Computed values

AlPd (space group P213), single Al self-diffusion hop by the vacancy mechanism, d = 3.01 Å, Δ(x, y, z) = (-0.19, 0.31, 0.5) in fractional coordinates by LAK + a wind-force scattering model (remark: the same calculation in r2SCAN missed its lab check; its sign is often wrong in transition metals) => electron-wind coefficient K, the wind's effective charge times the resistivity (negative if pushed along the electron flow) (current along the jump) -110 μΩ cm
reaction Al(dmap)I2* → AlI2* + dmap* on Al/Ni-terminated NiAl(110), dmap: 1-dimethylamino-2-propoxide by r²SCAN+rVV10//rev-vdW-DF2 (remark: the same calculation in rev-vdW-DF2 missed its lab check; a bond is so stretched that an adsorbate may be little more than its pieces; the barrier may be far too high, as the path may not begin at the reactant's lowest pose; DFT didn't follow the whole path) => activation barrier from the adsorbed reactant 1.19 eV
antiparallel bilayer of boron phosphide on WS2 sliding from AbA Ba to AbA Cb stacking, stacking order: bottom → top, anions: uppercase, in-plane lattices: strained to match by HSE06-D3(BJ) on r²SCAN+rVV10 geometries (remark: not checked against measurements) => change in the electrostatic potential step (vacuum above minus below) 119.9 mV, switchable 2D polarization (half the magnitude of the change in the vertical dipole per area) 0.531 pC/m
the 180° domain wall on (010) in polar orthorhombic (Pca21) ZrO2, with the tetragonal pattern reversed and the polar layers shifted by half a cell, at -1% biaxial strain across the polar axis by r²SCAN+rVV10 (remark: not checked against measurements; the cell's two walls differ) => wall energy 283.8 mJ/m², barrier for the whole wall to move one step (with oxygen staying in its cation tetrahedron) 352.6 mJ/m², field that removes the barrier for the whole wall to move at 0 K (with oxygen staying in its cation tetrahedron) 16 MV/cm
amorphous Si3N4 with 4.3 NH2 and 4.3 NH per nm², reaction [CH2O3S]H* + RuO4 → [CH2O3S]ORuO2(OH)* at a full inhibitor layer of methanesulfonic acid (bound by MeSO3H + NH2* → CH3SO3* + NH3; 3.4 per nm²), 1.16 nm² cell, gas at 10 Pa by transition-state theory on optB88-vdW//r²SCAN+rVV10 (remark: not checked against measurements; an unconfirmed saddle; its edge-sharing tetrahedra may be unusually reactive; one patch of a glass that a learned potential made; the slab has a lower form; with estimated vibrations) => log10 of the net rate per site in s⁻¹, ignoring competing reactions (150 °C) -13.8, log10 of the net rate per site in s⁻¹, ignoring competing reactions (250 °C) -11.1, log10 of the net rate per site in s⁻¹, ignoring competing reactions (350 °C) -9.4
reaction AlH(N(CH3)2)2* → Al(N(CH3)2)2* + H* on Al-terminated θ-CuAl2(001) by RPBE//rev-vdW-DF2 => activation barrier from the adsorbed reactant 0.44 eV, energy of the transition state relative to the gas-phase reactant -0.83 eV
clean (100) surface of silicon with p(2×2) ordering of buckled dimers, surface Si atom (bonded to 3 Si, and to S of the adsorbate; 0.4 Å below the adsorbate-free surface's top heavy atom; one of 2 alike) beside intact adsorbed SF4, at a coverage of 0.85/nm² by PBEsol ΔSCF on r²SCAN+rVV10 geometries (remark: its lab check passed, but had no case like this; at best metastable, as a reacted form is lower) => core-level Si 2p3/2 binding energy (from the vacuum level of the adsorbate-free surface, calibrated to one measured line) 104.32 eV, core-level Si 2p3/2 binding-energy shift (relative to the substrate's own line) -0.02 eV
fragmentation of an isolated SnH(NH2)3 molecule into SnH(NH2)2⁻ and NH2 upon electron attachment by ωB97M-V//ωB97X-D3(BJ) (remark: not checked against measurements) => thermochemical threshold energy at 0 K 1.29 eV
a-In-Zn-O (cation ratio In:Zn = 1:1), H atom (neighbours In at 1.95 Å (which has 4 O), In at 1.96 Å (5 O); nearest O at 2.40 and 2.50 Å) at interstitial H (charge -1; as H on metal; nearest metals In at 2.0 Å, In at 2.0 Å, Zn at 2.8 Å, In at 2.9 Å and In at 3.8 Å) by r2SCAN meta-GGA (remark: such values missed their lab check, which had only other elements; a learned potential made the glass; usually not the lowest form at this charge; the sign means little, as η is near 1) => quadrupole coupling C_Q of ²H -0.030 MHz, field-gradient asymmetry η 0.95
barium interstitial in amorphous SiO2, energetically preferred site of each cell, arithmetic mean over cells by PBEsol on r²SCAN geometries (remark: not checked against measurements; a learned potential made the glass; a charge between them is left out, as it didn't stay on the guest) => transition level above valence band (+2/0) 3.74 eV
wurtzite AlN (space group P63mc), interstitial C, charge +2, no free-carrier scattering, 1e20 defects/cm³, averaged over directions by r²SCAN + T-matrix and Boltzmann transport (remark: this method missed its lab check on dopants that give free carriers; the defect's scattering is probably a little low) => lattice thermal conductivity at 300 K (with only the defect's force-constant change, as if it had no mass) 120 W/(m K)
Ni at the Σ9 (114)[1-10] symmetric tilt grain boundary in bcc Mo, with 1.19 solute atoms per square nanometre by r2SCAN meta-GGA (remark: this method missed its lab check) => segregation energy from its most stable site in bulk Mo (negative if bound) (most stable site) -1.51 eV